[r²SCAN+rVV10 with HSE06 band edges] hexagonal molybdenum mononitride (11-20) on a hexagonal molybdenum disulfide (0001) substrate (remark: this method failed a lab check: a barrier's change between two metals on one substrate): Schottky barrier height for electrons = 0.447 eV, Schottky barrier height for holes = 1.00 eV
[r²SCAN with HSE06 band edges] tantalum nitride/CdZnTe2(001) (remark: this method failed a lab check: a barrier's change between two contacts on one III–V crystal; this method failed a lab check: a barrier's change between two nitrides or other such compounds on Si or Ge): Schottky barrier height for electrons = 0.630 eV, Schottky barrier height for holes = 0.847 eV
[r²SCAN with HSE06 band edges] CoSi on InP(001) (remark: this method failed a lab check: a barrier's change between two contacts on one III–V crystal; this method failed a lab check: a barrier's change between two nitrides or other such compounds on Si or Ge): Schottky barrier height for electrons = 0.346 eV, Schottky barrier height for holes = 0.990 eV
[r²SCAN with hybrid band edges] amorphous Si1O0.8N0.8 on GaN (remark: a learned potential made the glass; this method failed a lab check: barrier for electrons): electron injection barrier = 3.21 eV
[r²SCAN+rVV10 with HSE06 band edges] hexagonal zirconium(0001) on an orthorhombic iron diphosphide (001) substrate (remark: this method failed a lab check: a barrier's change between two metals on one substrate): Schottky barrier height for electrons = 0.736 eV, Schottky barrier height for holes = 0.878 eV
[r²SCAN+rVV10 with HSE06 band edges] Fm-3m Pt(110) on Cmce BaSiN2(010) (remark: this method failed a lab check: a barrier's change between two metals on one substrate): Schottky barrier height for electrons = 3.70 eV, Schottky barrier height for holes = 0.433 eV
[r²SCAN+rVV10 with HSE06 band edges] ML platinum ditelluride/graphite interface (remark: this method failed a lab check: a barrier's change between two contacts, against spectra): Schottky barrier height for electrons = 0.528 eV, Schottky barrier height for holes = 0.123 eV
[r²SCAN+rVV10 with HSE06 band edges] cubic SrMg(111) on a tetragonal BaCu2O2(100) substrate (remark: this method failed a lab check: a barrier's change between two metals on one substrate): Schottky barrier height for electrons = 0.193 eV, Schottky barrier height for holes = 2.39 eV
[r²SCAN+rVV10 with HSE06 band edges] rock-salt terbium arsenide (100) on a trigonal CaMg2Bi2(0001) substrate (remark: this method failed a lab check: a barrier's change between two metals on one substrate; 4f levels left out): Schottky barrier height for electrons = 1.10 eV
[r²SCAN+rVV10 with HSE06 band edges] lanthanum scandate (100) covered by chromium(110): Schottky barrier height for electrons = 1.46 eV
[r²SCAN+rVV10 with HSE06 band edges] bcc tungsten(110) on a pyrochlore lanthanum zirconate (110) substrate (remark: this method failed a lab check: a barrier's change between two metals on one substrate): Schottky barrier height for electrons = 1.92 eV, Schottky barrier height for holes = 3.63 eV
[r²SCAN+rVV10 with HSE06 band edges] fcc silver(110) on a cubic hafnium oxide (110) substrate (remark: this method failed a lab check: a barrier's change between two metals on one substrate): Schottky barrier height for electrons = 2.29 eV, Schottky barrier height for holes = 3.14 eV
[r²SCAN+rVV10 with HSE06 band edges] rhombohedral Zr3O(10-11) on a tetragonal Ba2OTe(001) substrate (remark: this method failed a lab check: a barrier's change between two metals on one substrate): Schottky barrier height for electrons = 0.0722 eV, Schottky barrier height for holes = 2.34 eV
[r²SCAN+rVV10 with HSE06 band edges] hexagonal beryllium(10-11) on a tetragonal SrCu2O2(100) substrate (remark: this method failed a lab check: a barrier's change between two metals on one substrate): Schottky barrier height for electrons = 2.16 eV, Schottky barrier height for holes = 0.929 eV
[r²SCAN+rVV10 with HSE06 band edges] hexagonal rhenium(10-10) on a γ-AgI(111)A substrate, fit 3 (remark: this method failed a lab check: a barrier's change between two metals on one substrate): Schottky barrier height for electrons = 1.11 eV, Schottky barrier height for holes = 1.17 eV
[r²SCAN+rVV10 with HSE06 band edges] hexagonal Nb2AlC(0001) on a hexagonal zinc oxide (10-10) substrate (remark: this method failed a lab check: a barrier's change between two metals on one substrate): Schottky barrier height for electrons = -0.0220 eV, Schottky barrier height for holes = 2.54 eV
[r²SCAN+rVV10 with HSE06 band edges] Fm-3m Pb(100) on P4/mmm Ca3BN3(110) (remark: this method failed a lab check: a barrier's change between two metals on one substrate): Schottky barrier height for electrons = 0.584 eV, Schottky barrier height for holes = 0.707 eV
[r²SCAN+rVV10 with HSE06 band edges] tetragonal Nb5Ge3(110) on a ferroelectric orthorhombic zirconia(110) substrate (remark: this method failed a lab check: a barrier's change between two metals on one substrate): Schottky barrier height for electrons = 1.08 eV, Schottky barrier height for holes = 4.42 eV
[r²SCAN+rVV10 with HSE06 band edges] hexagonal manganese bismuth (10-10) on a cubic cesium hexachloroplumbate(IV) (110) substrate (remark: this method failed a lab check: a barrier's change between two metals on one substrate): Schottky barrier height for electrons = 0.138 eV, Schottky barrier height for holes = 2.28 eV
[r²SCAN+rVV10 with HSE06 band edges] fcc copper(100) on a pyrochlore gadolinium stannate (110) substrate (remark: this method failed a lab check: a barrier's change between two metals on one substrate; 4f levels left out): Schottky barrier height for electrons = 1.51 eV, Schottky barrier height for holes = 3.04 eV
[r²SCAN with HSE06 band edges] titanium/CdZnTe2(110) (remark: this method failed a lab check: a barrier's change between two contacts on one III–V crystal; this method failed a lab check: a barrier's change between two nitrides or other such compounds on Si or Ge): Schottky barrier height for electrons = 0.101 eV, Schottky barrier height for holes = 1.38 eV
[r²SCAN+rVV10 with HSE06 band edges] hexagonal nickel nitride (10-11) on a hexagonal molybdenum diselenide (0001) substrate (remark: this method failed a lab check: a barrier's change between two metals on one substrate): Schottky barrier height for electrons = 0.525 eV, Schottky barrier height for holes = 0.876 eV
[r²SCAN+rVV10 with HSE06 band edges] cubic nickel monoaluminide (110) on a h-YInO3(11-20) substrate (remark: this method failed a lab check: a barrier's change between two metals on one substrate): Schottky barrier height for electrons = 0.00341 eV, Schottky barrier height for holes = 3.57 eV
[r²SCAN with HSE06 band edges] Be on CdTe(001) (remark: this method failed a lab check: a barrier's change between two contacts on one III–V crystal; this method failed a lab check: a barrier's change between two nitrides or other such compounds on Si or Ge): Schottky barrier height for electrons = 0.473 eV, Schottky barrier height for holes = 0.770 eV
[r²SCAN+rVV10 with HSE06 band edges] trigonal zirconium ditelluride (0001) on a rhombohedral KYS2(0001) substrate (remark: this method failed a lab check: a barrier's change between two metals on one substrate): Schottky barrier height for electrons = 2.94 eV, Schottky barrier height for holes = 0.309 eV
[r²SCAN+rVV10 with HSE06 band edges] Pbcn Mo2C(010) on P212121 BaSiO3(001) (remark: this method failed a lab check: a barrier's change between two metals on one substrate): Schottky barrier height for electrons = 1.59 eV, Schottky barrier height for holes = 4.87 eV
[r²SCAN with HSE06 band edges] V on GaAs(001) (remark: this method failed a lab check: a barrier's change between two contacts on one III–V crystal; this method failed a lab check: a barrier's change between two nitrides or other such compounds on Si or Ge): Schottky barrier height for electrons = 0.756 eV, Schottky barrier height for holes = 0.470 eV [experimental value: V on GaAs: Schottky barrier for electrons = 0.8 eV (film, 1e+16 carriers per cm³, MOCVD-grown GaAs, metal deposited in UHV, I-V)]
[r²SCAN+rVV10 with HSE06 band edges] P6322 Ni3N(10-11) on R-3m MgCN2(11-20) (remark: this method failed a lab check: a barrier's change between two metals on one substrate): Schottky barrier height for electrons = 2.77 eV, Schottky barrier height for holes = 2.25 eV
[r²SCAN+rVV10 with HSE06 band edges] orthorhombic AuSn4(001) on a palmierite-type barium orthovanadate (0001) substrate (remark: this method failed a lab check: a barrier's change between two metals on one substrate): Schottky barrier height for electrons = 1.76 eV, Schottky barrier height for holes = 3.58 eV
[r²SCAN+rVV10 with HSE06 band edges] Fd-3m Ti2C(110) on Pm-3m K3AuO(110) (remark: this method failed a lab check: a barrier's change between two metals on one substrate): Schottky barrier height for electrons = 0.000374 eV, Schottky barrier height for holes = 1.41 eV
[r²SCAN+rVV10 with HSE06 band edges] Pm-3m RuAl(110) on Fd-3m Ca2Ta2O7(110) (remark: this method failed a lab check: a barrier's change between two metals on one substrate): Schottky barrier height for electrons = 1.46 eV, Schottky barrier height for holes = 2.25 eV
[r²SCAN+rVV10 with HSE06 band edges] 1T-PdTe2(0001) on a rock-salt magnesium oxide (100) substrate (remark: this method failed a lab check: a barrier's change between two metals on one substrate): Schottky barrier height for electrons = 4.62 eV, Schottky barrier height for holes = 2.07 eV